{"formula": "amorphous indium gallium oxide with an atomic In:Ga ratio of 2:1", "case": "In atom (bonded to 6 O; 3.85 Å from the defect) at interstitial H (charge +1; as a hydroxyl; nearest metals Ga at 2.3 Å, In at 2.4 Å, Ga at 2.6 Å, In at 3.0 Å and In at 3.4 Å)", "xc": "LAK on r²SCAN geometries", "remark": "such values missed their lab check, which had only other elements; a learned potential made the glass", "C_Q (e²qQ/h) of ¹¹⁵In [MHz]": -156}